We ran HSE06 on Hf3Rh6Zn2Ga (Immm, No. 71) and found that its calculated VBM–CBM gap is 0.00 eV. When LuInSe2 (Amm2, No. 38) is calculated with PBEsol, the G_VRH is 36.77 GPa, the Young's modulus (Voigt–Reuss–Hill average) is 92.33 GPa, the Voigt-Reuss-Hill Poisson ratio ν_VRH is 0.255, the isotropic aggregate V_P is 3.693 km s⁻¹, the shear sound speed (polycrystalline) is 2.117 km s⁻¹ and the θ_D^el is 247.4 K. We ran OFR2 on ordered Ba0.5Ca0.5InAlTe4 (P422, No. 89) (biaxial ε_∥ = -2%, (001) plane) and found that its calculated minimum vertical band gap is 1.077 eV. We ran SevenNet-l3i5 (machine-learned potential) on Ag2CdGeTe4 (I-4, No. 82) and found that its C44 is 14.79 GPa, its Voigt-Reuss-Hill Poisson ratio ν_VRH is 0.360, its isotropic aggregate V_P is 2.929 km s⁻¹, its shear sound speed (polycrystalline) is 1.372 km s⁻¹ and its θ_D^el is 142.6 K. When CsTaO3 (Pm-3m, No. 221) is calculated with SCAN+rVV10, the calculated minimum vertical band gap is 2.190 eV. We ran WC on CsCuS (Cmcm) and found that its heat of formation is -0.75 eV per atom. When YHfZn4 (P4/mmm, No. 123) is calculated with HSE06 (remark: doubtful: it includes the strain energy of another functional's geometry), the heat of formation is -0.15 eV per atom. We ran HSE06 on TaMoRuPt (Ama2, No. 40) and found that its density of states within about 0.2 eV of the Fermi energy is 0.647 states/eV per atom. When RbTlSn2Cl6 (R3, No. 146) is calculated with mTASK, the electron band mass is 0.77 m₀. When CaScZn4 (F-43m, No. 216) is calculated with PBEsol, the volume is 17.5 Å3/atom. When CuPt-ordered GaAlAs2 (R3m) is calculated with HSE06, the calculated VBM–CBM gap is 1.75 eV. When Sr2AgSn3 (Cm, No. 8) is calculated with MACE-MPA-0 (machine-learned potential), the heat of formation is -0.51 eV per atom. We ran PBEsol on AlB2 (P6/mmm, No. 191) and found that its c-axis resistivity scaling figure of merit (ρ_0λ) is 6.741 10⁻¹⁶ Ω m². When MgMoSe4 (P2/c) is calculated with LDA, the volume is 22.1 Å3/atom. When GaP2 (Pa-3, No. 205) is calculated with HSE06 (remark: doubtful), the density of states within about 0.4 eV of the Fermi energy is 0.347 states/eV per atom. When Al4NPAs2 (P-42m) (-2% biaxial strain in the (001) plane) is calculated with HSE06, the lowest zone-center optical phonon frequency (negative if imaginary) is 111.6 1/cm.